Computed values

* (0001) surface of β-Si<sub>3</sub>N<sub>4</sub> bearing 6.0 NH<sub>2</sub> and 6.0 NH per square nanometer, band of the symmetric N-H stretch of weakly hydrogen-bonded NH2 bonded to Si (2 modes per cell) at the reacting site after the step Ru(dmbd)(CO)3 → Ru(dmbd)(CO)2* + CO (dmbd = 2,3-dimethylbutadiene), 1.5 nm² cell: rev-vdW-DF2 (remark: such values missed their lab check in r2SCAN+rVV10; the product may have lower forms) harmonic vibrational frequency (intensity-weighted average) 3409 1/cm
* wurtzite AlN, pair made of the hydrogen interstitial and a zirconium-on-aluminum substitution, charge 0, Cs symmetry, local vibrational mode: the 3rd highest of 3: DFT-r2SCAN harm. freq. 1282 1/cm, harmonic LVM frequency ω after D-for-H substitution at the defect 944 1/cm
* 2H-WSe2 in P63/mmc, O on Se's site next to O on Se's site, 2H polytype, at the measured lattice, charge 0, D3h symmetry, local vibrational mode: the 2nd highest of 4, shared by the defect's O and O: DFT-HSE06 harm. freq. 512 1/cm
* bixbyite Y<sub>2</sub>O<sub>3</sub>, pair made of a silicon-on-yttrium substitution and a germanium-on-yttrium substitution, charge 0, C1 symmetry, local vibrational mode: the 3rd highest of 4, mainly a stretch of O-Si: RPBE at r2SCAN's lattice (remark: its lab check passed, but had no case like this) harm. freq. 746 1/cm
* clean (-111) surface of ZrO<sub>2</sub> in the monoclinic phase, band of the antisymmetric deformation of CH3 bonded to N (mixed with the umbrella of CH3 bonded to N; the higher in wavenumber of 2 such; 2 modes per cell) at the reacting site after the step SiMe3(NMe2) → SiMe3* + NMe2*, 1.3 nm² cell: rev-vdW-DF2 (remark: such values missed their lab check in r2SCAN+rVV10; the product may have lower forms) harmonic vibrational frequency (intensity-weighted average) 1483 1/cm
* α-cristobalite SiO<sub>2</sub>(101) with a single-silanol density of 4.9 nm⁻², band of the Si-O stretch of OH bonded to Si (mixed with the bend of OH bonded to Si; motion of the slab's own bonds; one mode per cell) at the reacting site after the step O-HfCl3* + H → O-HfCl2* + HCl (earlier: HfCl4 binds at O-H and loses Cl as HCl), 1.6 nm² cell: rev-vdW-DF2 (remark: such values missed their lab check in r2SCAN+rVV10; the product may have lower forms; less sure, as it couples to atoms that were held) harm. freq. 854 1/cm
* clean Mo(110) surface, band of the up-and-down vibration of H bonded to three Mo (mixed with the in-plane vibration of H bonded to three Mo; one mode per cell) at the reacting site after the step SiH4 → SiH3* + H*, 1.1 nm² cell: rev-vdW-DF2 (remark: such values missed their lab check in r2SCAN+rVV10; the product may have lower forms) harm. freq. 1209 1/cm
* hafnon (HfSiO<sub>4</sub>), pair made of a nitrogen-on-oxygen substitution and an aluminum-on-silicon substitution, charge +3, C1 symmetry, local vibrational mode: the only one, mainly a stretch of O-N: RPBE at r2SCAN's lattice (remark: its lab check passed, but had no case like this) harm. freq. 1742 1/cm